Calculated properties

When antimony on the magnesium site (Sb_Mg) in tetragonal MgLu₂S₄ (I4₁/amd) (1/4 substitution) is calculated with PBE (remark: doubtful), the total spin magnetic moment of the cell is 0.273 Bohr magnetons and the largest local magnetic moment (spin contribution) is 0.094 Bohr magnetons.

When monoclinic TiSn₃S₇Se (Cm) is calculated with r²SCAN+D3(BJ) (remark: doubtful), the harmonic mean of the directional hole effective masses is 0.730 m₀.

We ran PBE on carbon on the nitrogen site (C_N) (next to 3 Nb and 3 Ta) in hexagonal Ta₂Nb₃N₅ (P-6m2) (with 20% carbon) and found that its D(E) averaged from about 0.4 eV below to about 0.4 eV above EF is 0.290 states/eV per atom.

When the (100) tetragonal TiFeSb₄ surface (I422) (13.3-Å-thick slab) is calculated with WC, the magnetization M is 0.37 Bohr magnetons per atom.

We ran LDA on monoclinic Al₂In₂BP₅ (Cm) (remark: doubtful: it includes the strain energy of another functional's geometry) and found that its heat of formation is -0.28 eV atom⁻¹.

When neutral hydrogen in an interstitial position (Hᵢ) in orthorhombic GeSi₄C (Imm2) (30-atom cell, chemical potentials of the pure elements) is calculated with PBEsol (remark: doubtful: it includes the strain energy of another functional's geometry), the ΔEf is 0.18 eV.

When the (111) alpha-Li₂O surface (10.5-Å-thick slab) is calculated with PBEsol, the ionization potential (IP) is 3.92 eV.

We ran PBE on half-Heusler MgPtSb (F-43m) and found that its D(E) averaged from about 0.2 eV below to about 0.2 eV above EF is 0.428 states/eV per atom and its Fermi velocity averaged over the Fermi surface is 7.728 10⁵ m/s.